* Si(OEt)4 adsorbed on hydroxylated bixbyite In2O3(111), with 3.4 bridging OH per nm², coverage 0.56 per nm², intact: r2SCAN+rVV10 deformation energy of the surface 0.56 eV, deformation energy of the adsorbate 2.25 eV, interaction energy of the deformed adsorbate and surface -4.82 eV, nonlocal dispersion term of the adsorption energy -0.86 eV
* ZrCl4 on the Co(0001) surface covered by one monolayer of H occupying fcc threefold hollows, undissociated, 1.19 molecules/nm²: r2SCAN+rVV10 deformation energy of the surface 0.00 eV, deformation energy of the adsorbate 0.01 eV, interaction energy of the deformed adsorbate and surface -0.49 eV, nonlocal dispersion term of the adsorption energy -0.39 eV, zero-point energy change on adsorption 0.01 eV, highest harmonic wavenumber of the adsorbate 425 cm-1